According to GW (G₀W₀@PBE), rhombohedral BrMg2P (R3m) (-3% biaxial (11-20) strain at constant perpendicular cell length) has a calculated direct band gap of 1.259 eV.

According to PBE, orthorhombic O6Si2Sn (C222) has a calculated direct band gap of 3.174 eV.

At the PBEsol level, trigonal Br3CuLi2 (P-3m1) shows a Hill shear modulus of 14.59 GPa, an isotropic Young's modulus in the Voigt–Reuss–Hill (VRH) scheme of 38.76 GPa, a single-crystal elastic constant C11 of 60.18 GPa, a single-crystal elastic constant C12 of 29.20 GPa and a single-crystal elastic constant C13 of 25.07 GPa.

At the PBE level, PdNiSn8 (C222) shows a volume per atom of 24.8 A^3/atom.